Computed values

[r²SCAN+U] NaVSi2O6 (C2/c), (110) surface, ending in O over VO, from the bulk band edges: IP = 5.71 eV
[HSE] Bi4GeS7 (P-3m1), (0001) surface, ending in S over Bi, S and Ge, from the bulk band edges: IP = 6.39 eV
[r²SCAN] (011) orthorhombic NaAg₃O₂ surface (Ibam), top layer half a layer of Na, then O, from the bulk band edges: IP = 3.95 eV
[r²SCAN+rVV10] (001) monoclinic Ba₃Si₂As₄ surface (C2/c), top layer Si, then As, from the bulk band edges: IP = 3.92 eV
[r²SCAN] tetragonal erbium vanadate (ErVO₄) (I4₁/amd), (110) surface plane, top layer 2 O, then ErV, from the bulk band edges (remark: 4f levels left out): IP = 8.26 eV
[r²SCAN+rVV10] (101) tetragonal In₂GeSe surface (I4̄2d), top layer half a layer of In, then Se, from the bulk band edges: IP = 5.14 eV
[r²SCAN+U] (101̄) monoclinic CaCo₃(P₂O₇)₂ surface (P2₁/c), top layer half a layer of O, then Co, O (out of PO), O, P (out of PO), half a layer of O and O, from the bulk band edges: IP = 7.13 eV
[r²SCAN+rVV10] (110) triclinic C₁₂H₁₂CdN₁₂ surface (P1̄), top layer H, then H and N, from the bulk band edges: IP = 6.54 eV
[r²SCAN] CuSnIrS4 (Imma), (103) surface, ending in Cu over 2 S, from the bulk band edges: IP = 5.54 eV
[HSE] (100) tetragonal BaCdSbF surface (P4/nmm), top layer BaCdSbF, then BaCdSbF, from the bulk band edges: IP = 3.55 eV
[r²SCAN] (010) monoclinic Cu₆Zn₃Sn₃Se₄S₈ surface (Cm), top layer Cu₂S₂ (out of Cu₆S₆), then Zn₃Sn₃Se₄S₂, from the bulk band edges: IP = 5.34 eV
[HSE] SrCuF4 (I4/mcm), (101) surface, ending in F over Sr, from the bulk band edges: IP = 7.51 eV
[r²SCAN] (001) orthorhombic Li₃Sr₂NbN₄ surface (Pnnm), top layer Li₂SrN₂, then Li₂Sr₂Nb₂N₄, from the bulk band edges: IP = 3.03 eV
[HSE] (213̄4) alpha-trilithium hexahydroaluminate surface, top layer Li₂H₃, then Li₂Al₂H₆, from the bulk band edges: IP = 5.73 eV
[HSE] (001) tetragonal Cu₂InAlTe₄ surface (I4̄), top layer half a layer of CuIn, then 2 Te, from the bulk band edges: IP = 4.90 eV
[r²SCAN+rVV10] PbPo (Fm-3m), (110) surface, ending in PbPo over PbPo, from the bulk band edges: IP = 4.58 eV